Simulation summary

We ran MACE-MPA-0 (machine-learned potential) on ScInZn2Rh2O8 in C2/m, #12 and found that its bulk modulus is 150 GPa.

We ran r2SCAN+D3(BJ)-ATM+SOC on BaCuBSe3 in C2/m, #12 and found that its calculated band gap is 1.18 eV.

We ran r2SCAN+D3(BJ)-ATM on Ba2ScAgO4 in P4/mmm, #123 and found that its volume is 17.7 Å³ per atom.

We ran MACE-MPA-0 (machine-learned potential) on BaSrZnB2O6 in Cm, #8 and found that its volume is 12.9 Å³ per atom.